According to PBEsol on r2SCAN+rVV10 geometries, a slab model of the tetragonal Hf$_{0.5}$Zr$_{0.5}$O$_2$ (001) surface (P42/nmc, free-standing, 6 cation layers) (indexing cell 3.6 × 3.6 × 5.2 Å, alternate-plane Hf/Zr order, substitution per face: 1 NH for O per 26 Å²) (remark: not checked against measurements; it may have no barrier to the lower form; only metastable) has a surface energy (mean of both faces, relative to the crystal and free NH3 and H2O at 0 K) of 2.01 J m⁻² and an energy with respect to the bulk monoclinic (P21/c) phase and isolated NH$_3$ and H$_2$O molecules at 0 K of 641.6 meV per cation. According to r2SCAN+rVV10, a P-3m1 hexagonal La$_2$O$_3$ (01-11) film, free-standing, 6 cation layers (planes indexed in a 3.9 × 3.9 × 6.1 Å lattice, strained by +2% along both in-plane axes, bare surfaces) (remark: not checked against measurements) has a surface energy (mean of both faces, relative to the equally strained crystal) of 0.96 J m⁻², an energy relative to the bulk hexagonal (P-3m1) phase without strain of 294.8 meV per cation, an energy of the equally strained crystal that it was cut from relative to the bulk hexagonal (P-3m1) phase without strain of 10.6 meV per cation and a magnitude of the vacuum-level step across the film of 0.00 eV. At the LDA on r2SCAN+rVV10 geometries level, a freestanding (010)-oriented antipolar Pbca HfO$_2$ thin film with a thickness of 6 cation layers (Miller indices refer to a 10.0 × 5.2 × 5.0 Å cell, 2 O per 50 Å² cell on each surface replaced by 2 F each) (remark: not checked against measurements) shows a surface energy (mean of both faces, relative to the crystal and free HF and H2O at 0 K) of 0.07 J m⁻², an energy with respect to the bulk monoclinic (P21/c) phase and isolated HF and H$_2$O molecules at 0 K of 47.5 meV per cation, an E(parent bulk) − E(monoclinic P21/c bulk) of 28.9 meV per cation and a magnitude of the vacuum-level step across the film of 0.00 eV. At the one-shot HSE06 on r2SCAN+rVV10 orbitals and geometries level, an unsupported 2-cation-layer slab model of the rutile (P42/mnm) SnO$_2$ (101) surface (pristine surface) (remark: not checked against measurements) shows a surface energy (mean of both faces) of 1.52 J m⁻² and an energy relative to bulk rutile (P42/mnm) of 1289.2 meV per cation. At the PBEsol on r2SCAN+rVV10 geometries level, an isolated slab with 6 metal-atom layers built from bulk ferroelectric Pca21 ZrO$_2$ in the (111) orientation (polar direction c, 46 Å² surface cell with 1 H⁺ attached to the negative face and 1 OH⁻ to the positive face) (remark: not checked against measurements) shows a surface energy (mean of both faces, relative to the crystal and free H2O at 0 K) of 0.93 J m⁻², an energy measured from the monoclinic (P21/c) bulk and a reservoir of free H$_2$O at 0 K of 273.9 meV per cation, an E(parent bulk) − E(monoclinic P21/c bulk) of 52.3 meV per cation and an E(products) − E(reactants) per pair of charges put on the faces when the bare slab takes up H$_2$O of -2.216 eV. At the LDA on r2SCAN+rVV10 geometries level, a free-standing (111)-cut slab of CaF₂-type CeO$_2$ (Fm-3m) containing 5 cation planes (HCl coverage of 3 per 51 Å² on each side) (remark: not checked against measurements) shows a surface energy (mean of both faces, relative to the crystal and free HCl at 0 K) of -0.27 J m⁻², an excess energy over bulk cubic fluorite (Fm-3m) and gas-phase HCl at 0 K of -87.1 meV per cation and an E$_{ads}$ per HCl on the clean slab (negative if exothermic) of -1.372 eV. According to r2SCAN+rVV10 on rescaled PBEsol geometries, Co (40-43) [P6$_3$/mmc] (vicinal, unreconstructed, terrace plane: (10-11), terrace termination: short d$_{12}$, edge termination: 2nd lowest PBEsol energy, min. CN: 6 (Co)) (remark: not checked against measurements; a single point with large forces left, so relaxing it would change the energy) has a surface energy of 2.97 J m⁻². In the lab, Co (Fm-3m) shows a mean surface energy of 2.282 J/m² (high temperature, near melting point).